With DFT (LDA), we obtain for AlSnGe2C3N (Pm) a formation enthalpy of 0.14 eV atom⁻¹. Calculations on ScGa3Se2Te4 (R3m) with rVV10 yield a V/N of 27.1 Å³/atom. With DFT-r2SCAN, we obtain for rhombohedral Be₃MgSeTe₃ (#160) (under uniaxial strain of -2.4% in the [0001] direction) (remark: without LO-TO splitting) an ω_max(Γ) of 549 cm⁻¹. With DFT-PBEsol, we obtain for rhombohedral MgSrTe₂ (#166) a V/N of 30.6 Å³/atom.